RuPtNi2Al4 in P4/mmm, neutral Ni vacancy (site 1 of 2), 32-atom cell, from the pure elements by HSE06 hybrid DFT (remark: doubtful: it includes the strain energy of another functional's geometry) -> defect formation energy 0.78 eV
Cu₁₄ZnGe in No. 38, V_Cu⁰ (site 1 of 7), pure-element reservoirs, 48-atom supercell by PET-OMat-S (machine-learned potential) -> defect formation energy 1.20 eV
Ir7Pt in Fm-3m, neutral Ir-on-Pt antisite, 32-atom cell, Ir-rich by MS-B86bl (remark: doubtful: it includes the strain energy of another functional's geometry) -> defect formation energy -0.09 eV
LiLaC₂O₆ in No. 15, Li_La⁰, pure-element reservoirs, 40-atom supercell by DFT (PBEsol) -> defect formation energy 9.02 eV
Nb₆WC₂N₅ in No. 1, N_C⁰ (next to 6 Nb), pure-element reservoirs, 28-atom supercell by DFT (PBEsol) -> defect formation energy -2.11 eV
Sn₂SiGe₃ in No. 1, V_Sn⁰ (next to 3 Ge and 1 Sn), pure-element reservoirs, 24-atom supercell by r2SCAN meta-GGA -> defect formation energy 2.16 eV
Au3In in Pm-3m, neutral C interstitial, 32-atom cell, Au-rich by OFR2 (remark: doubtful: it includes the strain energy of another functional's geometry) -> defect formation energy 3.27 eV
Y₂NCl₃ in No. 60, V_Cl⁰ (8-fold site), pure-element reservoirs, 24-atom supercell by SCAN+rVV10 (remark: doubtful: it includes the strain energy of another functional's geometry) -> defect formation energy 4.73 eV
Sn2GeSe3 in P3m1, neutral Se vacancy (site 3 of 3), 24-atom cell, from the pure elements by HSE06 hybrid DFT (remark: doubtful: it includes the strain energy of another functional's geometry) -> defect formation energy 1.84 eV
NbTi₃O₈ in No. 12, Oᵢ⁰, pure-element reservoirs, 36-atom supercell by r²SCAN+rVV10 -> defect formation energy -1.29 eV
Zr₈C₄N₃O in No. 166, V_C⁰ (site 2 of 2), pure-element reservoirs, 32-atom supercell by PET-OMAD-S (machine-learned potential) -> defect formation energy 1.82 eV
Sn2Ge3 in I41, neutral Ge interstitial, 30-atom cell, Sn-rich by PET-MAD-S 1.6 (machine-learned potential) -> defect formation energy 2.65 eV
ordered ZrSe₁.₅Te₀.₅, V_Zr⁰ (next to 4 Se and 2 Te) in a sheet, pure-element reservoirs, 24-atom supercell by vdW-DF-cx (remark: doubtful: it includes the strain energy of another functional's geometry) -> defect formation energy 5.43 eV
Ca₃Cu₂Zn₂P₄ in No. 164, Zn_P⁰ (4-fold site), pure-element reservoirs, 44-atom supercell by DFT-LDA (remark: doubtful: it includes the strain energy of another functional's geometry) -> defect formation energy 2.48 eV
CaLa₉Y₂ in No. 123, V_Y⁰, pure-element reservoirs, 24-atom supercell by TM (remark: doubtful: it includes the strain energy of another functional's geometry) -> defect formation energy 1.87 eV
Sc₈Ta in No. 139, V_Sc⁰ (next to 11 Sc and 1 Ta), supercell of 27 atoms, under tantalum-rich conditions by DFT (PBEsol) -> defect formation energy 1.82 eV